Simulation summary

Compound	Symmetry	Theory	Remark	Result
AgRbO$_2$	Pmmm	vdW-DF-C09	without LO-TO splitting	maximum zone-center phonon frequency (no LO-TO splitting) 555 cm^-1
Au$_5$W	Cmmm	EAM (force field)	doubtful: it relaxed to a cell whose proportions differ from the given one's by over 8%	atomic volume 17.3 Å³ per atom